- In-Ga-Zn oxide (amorphous, 5:1:3 metal atomic ratio), O atom (bonded to 2 In and 2 Zn; 3.97 Å from the defect) at an O vacancy (charge +2; the missing O was bonded to 3 In and 1 Zn; nearest metals Zn at 2.1 Å, In at 2.5 Å, In at 2.6 Å, In at 2.8 Å and Zn at 3.1 Å): HSE06 on r2SCAN geometries (remark: such values missed their lab check; a learned potential made the glass; includes a lasting rearrangement of the glass) ¹⁷O QCC (C_Q) -1.50 MHz
- reaction Ru(cymene)(chd)* → Ru(chd)* + cymene* on Ru(10-15) precovered with 5.9 NH per nm², 1.69 nm² cell, chd: 1,3-cyclohexadiene, cymene: p-cymene: optB88-vdW//rev-vdW-DF2 (remark: the same calculation in rev-vdW-DF2 missed its lab check on clean surfaces' barriers; the layer rearranges into a higher form than its reference, and a lower one may exist; an adsorbate's ring lies on the surface, and has nearly left its metal; an adsorbed state may be short-lived; the barrier may be far too high, as the path may not begin at the reactant's lowest pose; the search may have missed a lower arrangement of the layer) forward barrier E$_a$,fwd, referenced to the adsorbed reactant 1.05 eV
- amorphous In-Zn mixed oxide with a molar In-to-Zn ratio of 1:2, O atom (neighbours Zn at 2.00 Å (which has 4 O), In at 2.12 Å (5 O), In at 2.17 Å (5 O), In at 2.42 Å (6 O); 2.68 Å from the defect) at an O vacancy (charge +2; the missing O was bonded to 2 In and 2 Zn; nearest metals Zn at 2.2 Å, Zn at 2.7 Å, In at 2.8 Å, In at 3.0 Å and Zn at 3.1 Å): HSE06 on r2SCAN geometries (remark: such values missed their lab check; a learned potential made the glass; the sign means little, as η is near 1) ¹⁷O QCC (C_Q) 2.80 MHz, EFG tensor asymmetry 0.88
- Mo((CH3)3CN)2(N(CH3)2)2 adsorbed on Mo(110) precovered with 9.1 CO per nm², slab area 1.75 × 10⁻¹⁴ cm² per cell: rev-vdW-DF2 nearest surface Mo distance from adsorbate H 2.02 Å, nearest surface Mo distance from adsorbate N 2.26 Å, nearest surface Mo distance from adsorbate C 2.66 Å, adsorbate C–C bond length 1.54 Å, largest Mo-N bond length inside the adsorbate 2.54 Å, largest C-N bond length inside the adsorbate 1.46 Å
- 2H-MoSe2 (P63/mmc), interstitial Li: r2SCAN+rVV10 with HSE06 band edges (remark: a lower state may be missing) maximum stable charge state 1 e, minimum stable charge state 0.00 e
- surface reaction N$_2$H$_4$(ads) + F(ads) → NH$_2$NH(ads) + HF(ads) on Ir(100): harmonic transition-state theory on r2SCAN+rVV10//rev-vdW-DF2 (remark: the same calculation in rev-vdW-DF2 missed its lab check on barriers; a lower minimum lies just before the saddle) log10 of the forward rate coefficient in s⁻¹ per surface site at 200 °C, for unit coverages of the reactants 10.5, log10 of the forward rate coefficient in s⁻¹ per surface site at 300 °C, for unit coverages of the reactants 11.2, log10 of the forward rate coefficient in s⁻¹ per surface site at 400 °C, for unit coverages of the reactants 11.8
- hydroxylated monoclinic ZrO$_2$(-111) surface (4.5 bridging OH/nm²), Hf atom (bonded to 6 C and 2 Cl, and to 2 O of the surface) of intact adsorbed HfCp2Cl2, coverage = 0.75/nm2: PBEsol ΔSCF on r2SCAN+rVV10 geometries (remark: not checked against measurements; partly dissociated, with a bond stretched by over 18%; at best metastable, as a reacted form is lower; a bond of the surface opens; less sure for a transition metal in a compound) core-level Hf 4f7/2 binding-energy shift (relative to Hf bonded to 2 Cl and 10 C in gaseous HfCp2Cl2) -1.02 eV
- organosilicate glass (SiCOH) with CH3/Si = 1 (Si$_{22}$C$_{22}$O$_{33}$H$_{66}$ model), reaction Si-CH3 + H2S → Si-SH + CH4 of one molecule with one Si-CH3 bond, 3-bond average, typical sites: r2SCAN on r2SCAN+rVV10 geometries (remark: the same calculation in r2SCAN+rVV10 missed its lab check on reaction energies; the glass is a bond-switching model) ΔE$_{rxn}$ (vs. free molecule + empty glass, by-product removed to the gas phase, negative = favourable) -0.65 eV
- a-HfO$_2$/a-InGa$_3$Zn$_2$O$_8$ stack, O atom (bonded to 1 Zn at 2.02 Å, 1 Ga at 2.13 Å and 2 In at 2.14 to 2.25 Å; 5.0 Å from the defect's centre; 2.4 Å into the amorphous InGa3Zn2O8 from the interface) at an O vacancy (charge 0; 2.0 Å into the amorphous HfO2 from the interface) in a stack: r2SCAN ΔSCF on HSE06 geometries (remark: atoms' shifts narrowly missed their lab check; one small model of the interface; this charge may be bound only by the small cell) oxygen 1s binding energy minus its average over the interior of the amorphous InGa$_3$Zn$_2$O$_8$ lacking the defect -0.84 eV
- Si2N2O (Cmc21), Al on Si's site next to B on Si's site, charge +1, spin 3/2, about C1 symmetry, nucleus: N with 2 Si at 1.77 Å and 1 Al at 1.90 Å, 2.99 Å from the atom with the most spin: HSE06 smallest-magnitude principal value of the ¹⁴N hyperfine tensor -4.01 MHz, principal component of A(¹⁴N) with the second-largest magnitude -4.18 MHz, ¹⁴N hyperfine A-tensor eigenvalue with the largest absolute value 32.1 MHz, core spin-polarisation contribution to the ¹⁴N Fermi contact term -11.9 MHz
- Al(CH$_3$)$_3$ adsorbed on the Cl-precovered (5.9 nm⁻²), Al/Rh-terminated RhAl(110) surface, slab area 1.01 × 10⁻¹⁴ cm² per cell: optB88-vdW//rev-vdW-DF2 (remark: the same calculation in rev-vdW-DF2 missed its lab check on clean surfaces; the layer rearranges into a higher form than its reference, and a lower one may exist) E$_{ads}$ (negative if bound) -0.85 eV, coverage-induced change in adsorption energy from the clean surface (positive if weaker) 0.57 eV
- Sn at a Σ = 5 (001) twist boundary in fcc Rh, solute coverage of one atom per 0.72 nm²: r²SCAN (remark: not checked against measurements) surface segregation energy from a substitutional site in bulk Rh, solute at its most stable site on either fracture surface (negative if bound) -1.49 eV
- interstitial N at the coincidence interface of Pnma NiSi(010) with Ta-terminated WC-type TaN(0001), A = 1.42 nm² per solute, coincidence lattice of 5:19 surface meshes, azimuthal rotation 7.4°, TaN strained by 3.5% and -3%: r²SCAN (remark: this method missed its lab check; an idealized interface, with no sites tried inside the TaN; the host has moments that may be an artifact; the conductor would break within itself first) change in ideal work of separation per segregant atom, Rice-Wang thermodynamic model, segregant on the NiSi fracture surface (negative if embrittling) 0.19 eV, shift in the work of separation per unit interface area due to segregation, for cleavage leaving the solute on NiSi 0.02 J/m²
- Al(CH$_3$)F$_2$* → AlF$_2$* + CH$_3$* on Al-terminated Ni$_2$Al$_3$(10-11): harmonic transition-state theory on r2SCAN+rVV10//rev-vdW-DF2 (remark: the same calculation in rev-vdW-DF2 missed its lab check on barriers) log10 k$_f$(200 °C) in s⁻¹ 3.2, log10 k$_f$(300 °C) in s⁻¹ 4.9, log10 k$_f$(400 °C) in s⁻¹ 6.0, 300 °C reverse rate constant per site at unit coverages, log10(k/s⁻¹) 8.3, log10 of the reaction probability per gas-surface collision at 300 °C 0.0
- trivalent silicon center (three Si-Si back bonds) plus added chlorine near the (001) Si/Si$_2$N$_2$O boundary, z = 1.0 Å into Si, with z = 0 at interface 2: r²SCAN (remark: one site in one model; the site was built around H, so may be tight; a lower structure may be missing; not checked against measurements) reaction energy ΔE for passivation with a reservoir of Cl$_2$ molecules (Fermi level in the middle of the silicon band gap, negative when exothermic) -1.39 eV, ΔE$_{rxn}$ for passivation (HCl in, 1/2 H$_2$ out, E$_F$ at Si midgap, neg. = exothermic) -0.42 eV
- interstitial fluorine in an m-HfO$_2$(010) stack contacted on both sides by TiN(001) electrodes, with an O excess of 7.5 nm⁻², depth in electrode 2.4 Å (from interface 1), sheet density 9.4×10¹³ cm⁻²: r²SCAN (remark: one site in one model; the defect moves or rebonds away from this site; includes a wider rearrangement of the stack; only its sign was checked against measurements) ΔΦ$_B$,n (> 0 when the effective work function increases) 0.02 eV